According to a mean-field microkinetic model on rev-vdW-DF2 (worse than guessing on published processes), Ni(EtCp)2/Si2Cl6/H2 thermal ALD of NiSi on Ni/Si-terminated NiSi(111) (doses: 10 Pa for 2 s then 100 Pa for 10 s then 100 Pa for 10 s, with 5 s purges) (remark: this model missed its lab check; growth from the precursor alone may be false; the model has no sink for the precursor's carbon, so any that stays limits growth; no growth of NiSi, with solid C favoured; that may be false, as this functional puts deposition too far uphill) has a net growth per cycle of nickel at a deposition temperature of 200 °C of 0.014 atoms/nm², a net growth per cycle of silicon at a deposition temperature of 200 °C of 0.00 atoms/nm², a net growth per cycle of nickel at a deposition temperature of 300 °C of 0.076 atoms/nm² and a net growth per cycle of silicon at a deposition temperature of 300 °C of 0.00 atoms/nm².
At the level of a mean-field microkinetic model on optB88-vdW//rev-vdW-DF2 (worse than guessing on published processes), ABC-type thermal ALD of Ni on Ni(111) (A = Ni(CH2CHCH2)2, B = O3, C = H2) (doses: 10 Pa for 2 s then 100 Pa for 10 s then 100 Pa for 10 s, with 5 s purges) (remark: this model missed its lab check; the model has no sink for the precursor's carbon, so any that stays limits growth; self-limited growth) shows a net growth per cycle of nickel at a deposition temperature of 100 °C of 2.2 atoms/nm² and a net growth per cycle of nickel at a deposition temperature of 200 °C of 2.4 atoms/nm².
According to a mean-field microkinetic model on r2SCAN+rVV10//rev-vdW-DF2 (worse than guessing on published processes), thermally activated (plasma-free) ALD of NiAl on NiAl(110) exposing both Al and Ni, exposures in the order Ni(CO)4, AlCl3, H2 (doses: 10 Pa for 2 s then 100 Pa for 10 s then 100 Pa for 10 s, with 5 s purges) (remark: this model missed its lab check; growth from the precursor alone may be false; the model has no sink for the precursor's carbon, so any that stays limits growth; unlimited, CVD-like growth from an endless supply of gas, off the film's composition, with solid Al2O3 favoured) has a net growth per cycle of nickel at a deposition temperature of 400 °C of 160000 atoms/nm².